Computed values

## In2O3 bulk phase in Ia-3, etch reaction 1/2 In2O3(s) + 3 Hacac(g) → In(acac)3(g) + 1.5 H2O(g)
HSE06-D3(BJ)//r2SCAN+rVV10 results
remark: only r2SCAN+rVV10 has a lab check's verdict
overall reaction energy, normalised to the number of atoms removed: 0.20 eV

## the reaction Ti(NH2)CpCl3* → Ti(HCl)Cp(NH)Cl2* on N/Ti-terminated TiN(100)
harmonic transition-state theory on rev-vdW-DF2 results
remark: this method missed its lab check on barriers; no saddle, and the path may rise further; a reactant or product has no intact minimum
log10 of the rate constant of the forward reaction in s⁻¹ at 200 °C: -9.4
log10 of the rate constant of the forward reaction in s⁻¹ at 300 °C: -5.3
log10 of the rate constant of the forward reaction in s⁻¹ at 400 °C: -2.4

## isolated neutral Kr–Au atom pair, lowest-energy electronic solution found, head-on encounter, energy as ECM
scalar-relativistic ωB97M-V results
remark: not checked against measurements
distance of closest approach r0 at E = 1000 eV: 0.707 angstrom
distance of closest approach r0 at E = 3000 eV: 0.517 angstrom

## the Σ3 (552)/(112)[1-10] asymmetric tilt grain boundary in CsCl-type NiAl
RPBE results
remark: not checked against measurements; a lower structure may exist; the cut leaves faces that lie above the crystal's plain ones
work of separation of the interface: 3.04 J/m²

## AlN(0001) slab in which three of every four top aluminum atoms carry NH2 and the fourth carries NH3, reaction N-H* + Hf(OiPr)4 → N-Hf(OiPr)3* + iPrOH (Hf(OiPr)4 = tetraisopropoxohafnium), 1.00 nm² periodic slab, gas held at 10 Pa
transition-state theory on r2SCAN+rVV10 results
remark: this method missed its lab check on sticking probabilities; a lower path may exist; crowded by its periodic images; the polar slab has an unscreened field
kB T² d ln k/dT for the reaction from the adsorbed state at 250 °C: 0.89 eV
lg(A/s⁻¹) for the forward reaction of the adsorbed reactant, T = 250 °C: 11.2
common logarithm of the forward reaction rate coefficient (per second, from the adsorbed state) at 250 °C: 2.7
log kb (base 10, backward reaction, s⁻¹) at 250 °C: 0.7
log10 of the reactive sticking probability at 250 °C: -5.5

## oxygen segregated at the Cu(111)∥C-terminated 3C-SiC(-1-1-1) coincidence interface, one solute per 0.72 nm² of interface, lattice-matched at 13:9 surface cells with a 13.9° twist, mismatch strain of -1.4% and -1.4% taken up by SiC
r2SCAN results
remark: this method missed its lab check; an idealized interface, with no sites tried inside the SiC
effect of solute on work of separation, per solute atom, Rice-Wang (positive = cohesion-enhancing, negative = embrittling), Cu-side fracture surface carrying the solute: -0.84 eV
work of separation with solute minus that without, per area (solute on the Cu side of the fracture): -0.19 J/m²

## quartz (SiO2) in P3221, trigonal, point defect Li_i, N↑ − N↓ equivalent to 1 μB at q = 0 and 0 μB at q = -1
r2SCAN results
remark: one charge is never the lowest (negative U); one vibration describes it poorly; from an extrapolated curve; such barriers missed their lab check, and real ones can be far lower
electron capture barrier from Marcus theory (initial charge state 0): 0.18 eV
non-radiative hole-capture barrier by Marcus theory, starting from charge state -1: 0.55 eV

## inward transport of nitrogen atoms at the (10-10)-oriented ruthenium surface, 1.4 N/nm², most stable surface site → most stable subsurface site within the top 2.15 Å
rev-vdW-DF2 results
overall barrier height excluding zero-point energy: 1.58 eV
change in the energy barrier on including zero-point energy: -0.01 eV
pre-exponential factor k0 of the rate coefficient at 300 °C: 6.2e+12 s⁻¹

## organosilicate glass (SiCOH) with two methyl groups to three Si (modelled as Si27C18O45H54), one Ne atom, at one cell's lowest site, centred 2.25 Å from the nearest atom of the undisturbed glass, closest contact Ne to H 2.54 Å
r2SCAN+rVV10 results
remark: not checked against measurements; the glass is a bond-switching model
E_sol (vs. free gas, < 0 if bound): -0.15 eV
ΔZPE of dissolution: 0.01 eV

## alpha-phase Al2O3 with a clean exposed (0001) plane, ordered monolayer of the phosphonic acid C2H7O3P (R-PO(OH)2 → RPO3H* + H*, R = ethyl, H* on a surface anion), packing density 3.41 molecules/nm², 2 per supercell
rev-vdW-DF2 results
remark: protons moved, so the layer isn't quite the equation's product; includes a rearrangement of the surface
mean number of surface anchoring bonds: 2 per molecule
average distance from the adsorbate's O to the surface Al atoms it is bonded to: 1.81 angstrom

## HfF4(100), reaction Hf(hfac)2* + F* + Hhfac(g) → Hf(hfac)3* + HF(g) at a top Hf atom (originally bonded to 6 F), 1.52 nm² cell
r2SCAN+rVV10 results
remark: not checked against measurements; a state may be metastable; crowded by its periodic images
reaction energy ΔE for taking up the ligand: 0.34 eV

## the gas-phase dissociation In(OAc)2⁺ → In(OAc) + OAc⁺ (rearranged)
ωB97M-V//ωB97X-D3(BJ) results
remark: not checked against measurements
dissociation energy D_0: 2.91 eV

## reaction MoF6(g) + 3 chd(g) → Mo(s) + 3 C6H6(g) + 6 HF(g), chd: 1,3-cyclohexadiene
ωB97M(2) with measured sublimation enthalpies results
remark: the same calculation in ωB97M-V missed its lab check
reaction enthalpy ΔH at T = 298 K: -0.98 eV

## monolayer InSe on a polar monolayer of α-In2Se3, 1×1 on 1×1 cells, the polar layer strained to fit, as the polar layer's dipole switches from away from InSe to toward it
HSE06 on r2SCAN+rVV10 geometries results
remark: not checked against measurements
shift in mean atomic-site electrostatic potential of InSe with respect to that of the polar layer: 1.346 V

## AlAs in F-43m, cubic, (111)[11-2] shear loading, all other σij = 0
r2SCAN results
shear-induced dilatation at 1.4% shear strain: 0.0 %
shear-induced dilatation at 3.5% shear strain: 0.0 %
shear-induced dilatation at 7% shear strain: -0.1 %
shear-induced dilatation at 10.5% shear strain: -0.3 %
shear-induced dilatation at 14% shear strain: -0.6 %
shear-induced dilatation at 17.5% shear strain: -1.0 %

## CH3O* on Ru/Si-terminated RuSi(110) (CsCl-type), 0.97 nm² of surface per periodic cell
rev-vdW-DF2 results
remark: not checked against measurements
integral formation energy per adsorbate at 1.0 nm⁻² coverage, vs. CH4(g), H2O(g) and H2(g): 0.63 eV
integral formation energy per adsorbate at 2.1 nm⁻² coverage, vs. CH4(g), H2O(g) and H2(g): 0.60 eV
integral formation energy per adsorbate at 4.1 nm⁻² coverage, vs. CH4(g), H2O(g) and H2(g): 0.62 eV
integral formation energy per adsorbate at 5.1 nm⁻² coverage, vs. CH4(g), H2O(g) and H2(g): 0.64 eV
integral formation energy per adsorbate at 6.2 nm⁻² coverage, vs. CH4(g), H2O(g) and H2(g): 0.63 eV
integral formation energy per adsorbate at 8.2 nm⁻² coverage, vs. CH4(g), H2O(g) and H2(g): 0.69 eV